DFT results

rock-salt YSe in Fm-3m
functional: DFT (LDA)
elastic constant C44: 16.33 GPa
Poisson's ratio (Hill average): 0.320
longitudinal speed of sound in a polycrystal: 4.873 km/s
transverse speed of sound in a polycrystal: 2.506 km/s
elastic Debye temperature: 296.7 K

Cs2TeCl3Br3 in R3m
functional: PET-OMAD-S+D3(BJ) (machine-learned potential)
elastic constant C44: 7.60 GPa
Poisson's ratio (Hill average): 0.274
longitudinal speed of sound in a polycrystal: 2.502 km/s
transverse speed of sound in a polycrystal: 1.395 km/s
elastic Debye temperature: 147.1 K

SnMn6Ge in P4/mmm
functional: SevenNet-l3i5 (machine-learned potential)
remark: not the ground state
elastic constant C44: 89.21 GPa
Poisson's ratio (Hill average): 0.257
longitudinal speed of sound in a polycrystal: 4.765 km/s
transverse speed of sound in a polycrystal: 2.727 km/s
elastic Debye temperature: 378.4 K

Ti2SrEuO6 in P4/mmm
functional: MACE-MPA-0 (machine-learned potential)
elastic constant C44: 104.4 GPa